Computed values

Within HSE06, InKO2 (R-3m) is found to have a calculated direct band gap of 3.94 eV.
YHO (Pnma) was studied in r²SCAN+rVV10, where its ΔHf equals -2.54 eV/atom.